Simulation summary

compound  symmetry  system  functional  net magnetic moment [μB per atom]
ZrFeCo4  F-43m  -  r²SCAN  1.44
Fe₂Pt₅Zn  I4/mmm, #139  on the lattice of Fe2Ni5Zn  HSE  0.82